First-principles data

Compound & Functional & Shortest adatom–Ta bond length at the saddle point of the hop with the lowest activation energy [angstrom] & Δz from the clean surface's topmost atom, at the saddle point of the hop with the lowest activation energy [angstrom] & q$_{Bader}$ at the saddle point of the easiest hop [e] & Unsigned Hirshfeld spin moment of the adatom in the transition state for the easiest hop [μB] \\
\hline
a single Ag adatom on bare θ-TaN(0001), ending in Ta & rev-vdW-DF2 & 2.73 & 2.26 & -0.32 & 0.00 \\